{"formula": "hexagonal La2O3", "sg": "P-3m1", "case": "Ge on La's site next to N on O's site, charge +3, spin 1/2, on the O site with 4 La at a mean 2.39 Å, about C1 symmetry, nucleus: Ge with 3 O at 1.75 to 1.77 Å and 1 N at 1.91 Å, part of the defect, 1.91 Å from the atom with the most spin", "xc": "DD-PBE0 on HSE06 geometries", "C_Q(⁷³Ge) [MHz]": 31.2, "integrated spin magnetization in the atom's Voronoi volume [electrons]": 0.001}
{"formula": "argutite (GeO₂)", "case": "Rh_Ge, charge +1, spin 1, about D2h symmetry, nucleus: Ge with 6 O at 1.87 to 1.95 Å, 3.47 Å from the atom with the most spin, mean of 4 alike", "xc": "DD-PBE0 on HSE06 geometries", "C_Q(⁷³Ge) [MHz]": 19.5, "integrated spin magnetization in the atom's Voronoi volume [electrons]": -0.002}